DFT results

aqueous equilibrium [SbCl3(OH)]⁻ + Cl⁻ + H⁺ ⇌ [SbCl4(H2O)]⁻ by ωB97M-V/SMD//B3LYP-D4 with 12 explicit outer waters (remark: not checked against measurements, and ωB97M-V/SMD's mean absolute error on binding constants is 1.8 log units) -> logarithmic equilibrium constant log K at 25 °C -2.1, standard free energy of reaction (ΔG°_r, 25 °C) 11.9 kJ mol⁻¹
reaction of [WO2(HPO4)(OH)2(H2O)]²⁻ with H3PO4 in water to give [WO2(HPO4)(H2PO4)(OH)(H2O)]²⁻ and H2O, ligand, in any protonation state: phosphate by PBE0-D3(BJ)/SMD//B3LYP-D4 with 12 explicit outer waters (remark: not checked against measurements, and ωB97M-V/SMD's mean absolute error on binding constants is 1.8 log units) -> logarithmic equilibrium constant log K at 25 °C 2.8
reaction of [MoO3F2(H2O)]²⁻ with HF in water to give [MoO2F3(OH)]²⁻ and H2O by PBE0-D3(BJ)/SMD//B3LYP-D4 with 12 explicit outer waters (remark: not checked against measurements, and ωB97M-V/SMD's mean absolute error on binding constants is 1.8 log units) -> logarithmic equilibrium constant log K at 25 °C -0.1
substitution step from [WOF3(H2O)2] + HF to [WF4(OH)(H2O)] + H2O in water by r2SCAN-D4/SMD//B3LYP-D4 with no outer waters (remark: not checked against measurements, and ωB97M-V/SMD's mean absolute error on binding constants is 8.1 log units) -> logarithmic equilibrium constant log K at 25 °C -1.0